First-principles data

- free pair of neutral thallium atoms, lowest-energy electronic solution found, head-on encounter, energy as ECM: scalar-relativistic Hartree-Fock (remark: not checked against measurements) distance of closest approach (at 300 eV) 1.079 Å, distance of closest approach (at 1000 eV) 0.815 Å, distance of closest approach (at 3000 eV) 0.609 Å
- pair of neutral K and Te atoms in vacuum, lowest-energy electronic solution found, head-on encounter, energy as ECM: scalar-relativistic PBE0 (remark: not checked against measurements) distance of closest approach (at 1000 eV) 0.603 Å, distance of closest approach (at 3000 eV) 0.409 Å
- pair of neutral Ne and Ba atoms in vacuum, lowest-energy electronic solution found, head-on encounter, energy as ECM: scalar-relativistic MP2 (remark: not checked against measurements) distance of closest approach (at 1 eV) 2.251 Å, distance of closest approach (at 3 eV) 1.941 Å, distance of closest approach (at 10 eV) 1.610 Å, distance of closest approach (at 30 eV) 1.294 Å, distance of closest approach (at 100 eV) 0.985 Å, distance of closest approach (at 300 eV) 0.752 Å
- pair of neutral La and W atoms in vacuum, lowest-energy electronic solution found, head-on encounter, energy as ECM: scalar-relativistic r2SCAN (remark: not checked against measurements; r2SCAN's free La atom has a configuration that isn't the lowest in CCSD(T); lacks spin-orbit coupling, which matters here) distance of closest approach (at 1 eV) 1.866 Å, distance of closest approach (at 3 eV) 1.808 Å, distance of closest approach (at 10 eV) 1.671 Å, distance of closest approach (at 30 eV) 1.487 Å, distance of closest approach (at 100 eV) 1.242 Å, distance of closest approach (at 300 eV) 1.004 Å
- pair of neutral Ru and Re atoms in vacuum, lowest-energy electronic solution found, head-on encounter, energy as ECM: scalar-relativistic r2SCAN (remark: not checked against measurements) distance of closest approach (at 300 eV) 0.946 Å, distance of closest approach (at 1000 eV) 0.721 Å, distance of closest approach (at 3000 eV) 0.531 Å
- pair of neutral Hg and Bi atoms in vacuum, lowest-energy electronic solution found, head-on encounter, energy as ECM: scalar-relativistic PBE0 (remark: not checked against measurements; lacks spin-orbit coupling, which matters here) distance of closest approach (at 1 eV) 2.434 Å, distance of closest approach (at 3 eV) 2.165 Å, distance of closest approach (at 10 eV) 1.885 Å, distance of closest approach (at 30 eV) 1.624 Å, distance of closest approach (at 100 eV) 1.339 Å
- pair of neutral Sc and Zn atoms in vacuum, lowest-energy electronic solution found, head-on encounter, energy as ECM: scalar-relativistic Hartree-Fock (remark: not checked against measurements) distance of closest approach (at 3000 eV) 0.3538 Å
- an isolated pair of neutral Cr and Sb atoms, lowest electronic state found, head-on collision, by centre-of-mass energy: scalar-relativistic ωB97M-V (remark: not checked against measurements) distance of closest approach (at 1 eV) 1.989 Å, distance of closest approach (at 3 eV) 1.872 Å, distance of closest approach (at 10 eV) 1.661 Å, distance of closest approach (at 30 eV) 1.413 Å, distance of closest approach (at 100 eV) 1.125 Å, distance of closest approach (at 300 eV) 0.858 Å